{"formula": "Sc3 Se2 Si1(010) slab", "sg": "Immm", "case": "10.8 Å thick film", "xc": "r2SCAN", "WF [eV]": 3.50}
{"formula": "ScAuAgGa intermetallic", "sg": "F-43m", "case": "(110) surface plane, 4.6 Å thick film", "xc": "HSE06", "WF [eV]": 3.99}
{"formula": "platinum palladium arsenide PtPd8As2", "sg": "C2/m", "case": "(110) surface plane, 11.5 Å thick film", "xc": "PBEsol", "WF [eV]": 4.80}
{"formula": "ZrMnPt2 intermetallic", "sg": "I-4m2", "case": "(100) surface plane, 3.9 Å thick film", "xc": "r2SCAN", "WF [eV]": 3.19}
{"formula": "La6GaSn2 intermetallic", "case": "(10-10)-oriented slab, thickness t ≈ 7 Å (ordered-cell indices)", "xc": "HSEsol", "WF [eV]": 2.84}
{"formula": "MnAg3S4", "sg": "I-42m", "case": "(100) surface, 8.4 Å film", "xc": "LDA", "WF [eV]": 5.51}
{"formula": "La2Ru2Ga2C", "case": "(100) film, about 13 Å thick (on the ordered crystal's own axes)", "xc": "PBEsol", "WF [eV]": 3.74}
{"formula": "RuIr intermetallic", "sg": "P-6m2", "case": "(11-20) surface plane, 4.1 Å thick film", "xc": "HSE12s", "WF [eV]": 4.45}
{"formula": "hafnium palladium antimonide HfPdSb", "sg": "Pnma", "case": "(010) surface plane, 10.9 Å thick film", "xc": "MS-PBEl", "WF [eV]": 4.06}
{"formula": "YRhZn", "case": "(10-10) film, about 12 Å thick (on the ordered crystal's own axes), with Pd for the outermost Rh", "xc": "HSE06", "WF [eV]": 3.07}
{"formula": "ScIn2N3", "sg": "P-3m1", "case": "(10-10) surface, 5.6 Å film", "xc": "r2SCAN+D3(BJ)-ATM", "WF [eV]": 5.21}
{"formula": "BaMgAu", "sg": "P4/nmm", "case": "(101) surface, 11.9 Å film", "xc": "PBEsol", "WF [eV]": 3.43}
{"formula": "titanium selenide Ti3Se", "sg": "Cmcm", "case": "(010) surface plane, 9.4 Å thick film", "xc": "HSE06", "WF [eV]": 3.67}
{"formula": "Ir3Zn", "sg": "P-6m2", "case": "(11-20) surface, 5.4 Å film", "xc": "PBEsol", "WF [eV]": 4.88}
{"formula": "HfPd4Au4 intermetallic", "sg": "I4/mmm", "case": "(110) surface plane, 12.2 Å thick film", "xc": "vdW-DF3-opt2", "WF [eV]": 5.16}
{"formula": "chromium zirconium tantalum carbide CrZrTaC3", "sg": "Imm2", "case": "(010) surface plane, 8.9 Å thick film", "xc": "rVV10", "WF [eV]": 4.10}
{"formula": "barium scandium arsenide BaScAs", "sg": "P4/nmm", "case": "(101) surface plane, 11.9 Å thick film", "xc": "PBEsol", "WF [eV]": 2.30}
{"formula": "LaPdAuAg intermetallic", "sg": "R3m", "case": "(11-20) surface plane, 4.6 Å thick film", "xc": "HSE06", "remark": "doubtful", "WF [eV]": 4.05}
{"formula": "hafnium gold gallium nitride Hf4AuGaN2", "sg": "P-6m2", "case": "(11-20) surface plane, 6.4 Å thick film", "xc": "r2SCAN", "WF [eV]": 3.36}
{"formula": "terbium palladium germanide TbPd2Ge2", "sg": "I4/mmm", "case": "(100) surface plane, 4.2 Å thick film", "xc": "PBEsol", "WF [eV]": 4.38}
{"formula": "ruthenium iridium oxide RuIrO4", "sg": "I41md", "case": "(110) surface plane, 4.5 Å thick film", "xc": "PBEsol", "WF [eV]": 5.73}
{"formula": "titanium manganese telluride Ti2MnTe6", "case": "neutral Te vacancy defect (Vac_Te) (next to 1 Mn and 2 Ti) in a sheet, calculated in a cell of 27 atoms", "xc": "HLE17", "remark": "doubtful", "WF [eV]": 5.92}
{"formula": "copper tin bromide Cu2SnBr6", "case": "neutral Cu antisite on the Sn site (Cu_Sn) in a sheet, calculated in a cell of 36 atoms", "xc": "PBEsol", "WF [eV]": 5.96}
{"formula": "W6Fe7", "sg": "R-3m", "case": "(10-11) surface, 12.0 Å film", "xc": "PBEsol", "WF [eV]": 4.52}